Calculated properties

Within HSE06-D3(BJ)//r2SCAN+rVV10, the ligand transfer F* + Al(CH3)3 → CH3* + AlF(CH3)2, which hands CH3 to a top Al atom (originally bonded to 2 O and 2 F; already with 2 CH3 in place of as many F) on fluorinated α-Al$_2$O$_3$(0001) with 10.2×10¹⁴ F/cm² (periodic surface cell, 1.37 nm² in area) (remark: not checked against measurements; a state may be metastable; the starting surface has a lower form) is found to have an energy of reaction from isolated reactants to desorbed products, with the surface in its most stable structure found of 1.12 eV. Within optB88-vdW//rev-vdW-DF2, the surface reaction CH$_3$NC(CH$_3$)N_ads → CH$_3$CNCH$_3$_ads + N_ads on NiSi(010) terminated by both Ni and Si atoms (axis convention b < a < c) (remark: not checked against measurements) is found to have an energy of reaction with all species adsorbed separately of -0.48 eV. Within HSE06-D3(BJ)//r2SCAN+rVV10, the reaction N-SiH2(NHtBu)* + H → N-SiH2* + tBuNH2 (ligand's removal by a hydrogen atom; following N-H* + SiH2(NHtBu)2 → N-SiH2(NHtBu)* + tBuNH2; the grafted Si is bonded to one NH of the surface) on β-Si3N4(0001) with 6.0 NH2 and 6.0 NH per nm² (1.50 nm² cell) (remark: not checked against measurements) is found to have an E(separated products) − E(separated reactants) of -0.07 eV. Within r2SCAN+rVV10//rev-vdW-DF2, the surface reaction SiH$_2$SiH$_2$(a) → 2 SiH$_2$(a) on Si-terminated Mo$_3$Si (110) precovered with 17.7 F per square nanometre (slab area 1.35 × 10⁻¹⁴ cm² per cell) (remark: not checked against measurements; the surface itself rearranges; only a state on top of the layer, and a chemisorbed one may have been missed; the layer rearranges into a higher form than its reference, and a lower one may exist; an adsorbed state may be short-lived) is found to have an energy of reaction with all species adsorbed separately of 0.60 eV. Rh(100): cyclo[C(CHCH$_3$)CH(O)CHCHCH]* → cyclo[C(CHCH$_2$)CH(O)CHCHCH]* + H* was studied in rev-vdW-DF2 (remark: not checked against measurements), where its energy of reaction with all species adsorbed separately equals -0.35 eV. the reaction HCOOH* → CHOH* + O* on Mo(110) precovered with 7.1 CO per nm² (1.12 nm² cell) was studied in optB88-vdW//rev-vdW-DF2 (remark: not checked against measurements), where its energy of reaction with all species adsorbed separately equals -0.97 eV. Within optB88-vdW//rev-vdW-DF2, the reaction cyclo[C(CH$_3$)CH$_2$CH$_2$CHCH]* → MeCpH* + H* on Ir(100) (MeCpH: 1-methylcyclopentadiene) (remark: not checked against measurements) is found to have an energy of reaction with all species adsorbed separately of -0.80 eV. Within optB88-vdW//rev-vdW-DF2, the reaction CH2CCHCC* → CHCCHCC* + H* on Al-terminated NiAl(100) (remark: not checked against measurements) is found to have an energy of reaction with all species adsorbed separately of -0.39 eV. the dissociation of adsorbed SiI$_3$CH$_3$ into adsorbed SiI$_2$CH$_3$ and I on Mo/Si-terminated tetragonal MoSi$_2$(110) was studied in optB88-vdW//rev-vdW-DF2 (remark: not checked against measurements), where its energy of reaction with all species adsorbed separately equals -0.66 eV. the loss of one H atom from adsorbed HfH(NH$_2$)F to the Hf/N-terminated HfN(100) surface, leaving Hf(NH$_2$)F* and H* was studied in RPBE//rev-vdW-DF2 (remark: this method puts whole depositions too far uphill), where its energy of reaction with all species adsorbed separately equals 0.22 eV. CH$_3$C(CH)NH$_2$(ads) → CH$_2$C(CH)NH$_2$(ads) + H(ads) on Al/Cu-terminated θ-CuAl$_2$(101) was studied in RPBE//rev-vdW-DF2 (remark: not checked against measurements; the surface itself rearranges), where its energy of reaction with all species adsorbed separately equals 0.38 eV. the reaction Cu(P(CH3)3)(Cp)* → Cu(cyclo[CCHCHCHCH])(P(CH3)3)* + H* on Al/Cu-terminated η2-CuAl(001) (axes b < c < a) was studied in r2SCAN+rVV10//rev-vdW-DF2 (remark: this method puts whole depositions too far uphill), where its energy of reaction with all species adsorbed separately equals -0.40 eV. The reaction O-H* + O-TiF3* → (O)2TiF2* + HF (later ligand exchange; following O-H* + TiF4 → O-TiF3* + HF; the grafted Ti is bonded to one O and one OH of the surface) on hydroxylated anatase TiO2(001), with 4.7 terminal OH per nm² (1.28 nm² cell) was studied in rev-vdW-DF2//r2SCAN+rVV10 (remark: not checked against measurements), where its reaction energy with products at infinite separation equals 0.75 eV, its reaction energy with products still adsorbed equals 0.46 eV and its product desorption energy equals 0.29 eV. The reaction Ta-O + HBr → Ta-Br + H-O of one molecule with one Ta-O bond in Ta$_2$O$_5$ (amorphous) (for one 2.01 Å Ta–O bond chosen for its low-energy transition state, attacked Ta coordinated by 5 O, leaving O by 3 Ta, Ta–O–Ta angles 100° and 141° to that bond) was studied in r2SCAN+rVV10 (remark: this method missed its lab check on reaction energies; a learned potential made the glass; the search is unsure in glasses with a metal; the attacked bond doesn't fully break), where its reaction energy relative to the gas-phase molecule and the pristine glass (negative = exothermic) equals 0.36 eV. Within RPBE//rev-vdW-DF2, the reaction RuO(EtCp)* → RuO* + (EtCp)* on Ru(10-11) (remark: this method puts whole depositions too far uphill) is found to have an energy of reaction with all species adsorbed separately of 0.37 eV. the decomposition of adsorbed Si(CH$_3$)$_2$(OC(CF$_3$)(CHC(CF$_3$)(O))) to adsorbed Si(CH$_3$)(OC(CF$_3$)(CHC(CF$_3$)(O))) and adsorbed CH$_3$ on Cu(111) was studied in r2SCAN+rVV10//rev-vdW-DF2 (remark: not checked against measurements), where its energy of reaction with all species adsorbed separately equals 0.65 eV. The reaction AsH2* → AsH* + H* (decomposition of an adsorbed fragment; the group's H moves to a surface Sb atom that is three or more bonds from its site, and its As atom bonds to a surface Ga atom that is two bonds from its site) at two bonded surface atoms (Ga-AsH2 and Sb-H) on otherwise clean (110)-oriented GaSb surface (slab model with a 1.58 nm² lateral cell) was studied in RPBE//r2SCAN+rVV10 (remark: not checked against measurements; the surface rearranged as it relaxed), where its ΔE$_{rxn}$ equals 1.31 eV and its ΔE$_r$ (product at best site found) equals 0.40 eV. Within rev-vdW-DF2//r2SCAN+rVV10, the etch step (*Si)2(*SiCl)CCl → the surface without it + CCl2(g) (CCl2 leaving, with its neighbour's Cl; C in place of the reacting Si atom) on Cl-terminated Si(100)-(2×1) (one Cl per dimer atom) (simulation box with 1.18 nm² in-plane area) (remark: r2SCAN+rVV10 missed its lab check on desorption; for the first to leave a perfect terrace; other bonds change too) is found to have an energy of reaction to form the isolated products of 6.85 eV. The etch step (*Ge)2(*GeCl)SiCl + Cl2(g) → (*Ge)(*GeCl)SiCl2 + *GeCl (Cl2 breaking the Si-Ge back bond) on (2×1)-reconstructed Si$_{0.5}$Ge$_{0.5}$(100) surface with each dimer atom terminated by one chlorine atom (fourfold-coordinated Si, initially 2.04 Å from Cl and 2.38/2.39/2.46 Å from its Ge neighbors, 2.39 Å bond dissociates, 1.22 nm² simulation cell) was studied in RPBE//r2SCAN+rVV10 (remark: not checked against measurements; one random arrangement of the alloy), where its ΔE (separated reactants → product) equals -0.22 eV. The reaction GaCl2* + H* → GaCl* + HCl(g) (elimination from an adsorbed fragment; the group's Cl leaves with the other site's H) at two bonded surface atoms (Ga-H and N-GaCl2) on otherwise clean (10-10)-oriented GaN surface (slab model with a 1.32 nm² lateral cell) was studied in ωB97M-V//r2SCAN+rVV10 (remark: not checked against measurements; the surface rearranged as it relaxed), where its reaction energy with products at infinite separation equals 1.50 eV. The reaction Si-H + H2S → Si-SH + H2 of one molecule with one Si-H bond in a-Si:H (10% H, H$_{12}$Si$_{108}$ cell) (one 1.5 Å Si–H bond picked for a low transition state, attacked Si bonded to 1 H and 3 Si, leaving H bonded to 1 Si) was studied in r2SCAN on r2SCAN+rVV10 geometries (remark: the same calculation in r2SCAN+rVV10 missed its lab check on reaction energies; a learned potential made the glass; some cells of the glass have a lower form), where its reaction energy ΔE (from the isolated molecule and bare glass, byproduct released as gas, negative if favorable) equals -0.03 eV. The reaction Si-O + NH3 → Si-NH2 + H-O of one molecule with one Si-O bond in amorphous ZrSiO4 (at one 1.64 Å bond picked as typical, with the attacked Si bonded to 4 O, and the leaving O to 2 Si at an angle of 120° to the bond) was studied in PBE0-D3(BJ) on r2SCAN+rVV10 geometries (remark: the same calculation in r2SCAN+rVV10 missed its lab check on reaction energies; a learned potential made the glass; other bonds change too; the search is unsure in glasses with a metal), where its reaction energy relative to the gas-phase molecule and the pristine glass (negative = exothermic) equals 0.83 eV. Within HSE06-D3(BJ)//r2SCAN+rVV10 with a CCSD(T) cluster correction, the etch step (*Ge)GeH2Cl → *GeH + GeHCl(g) (GeHCl leaving) on Ge(111), with one H on each top Ge atom (1.25 nm² cell) (remark: r2SCAN+rVV10 missed its lab check on desorption) is found to have an energy of reaction to form the isolated products of 1.82 eV. Al(C$_2$H$_5$)F$_2$* → Al(C$_2$H$_5$)F* + F* on the Al-terminated D0₂₃ ZrAl$_3$(110) surface was studied in RPBE//rev-vdW-DF2 (remark: this method puts whole depositions too far uphill), where its energy of reaction with all species adsorbed separately equals 0.19 eV.